Q: What does r2SCAN give for a Zn atom (bonded to 4 O; 3.91 Å from the defect) at an O vacancy holding one H (charge +1; as H on metal; the missing O was bonded to 1 In and 3 Ga; nearest metals Ga at 2.0 Å, Ga at 2.3 Å, Ga at 2.4 Å, In at 2.5 Å and Ga at 3.7 Å) in InGaZnO₄ in the amorphous phase (remark: such values missed their lab check; a learned potential made the glass)?
A: The ⁶⁷Zn quadrupole coupling constant (C_Q) is 46.3 MHz and the η_Q is 0.33.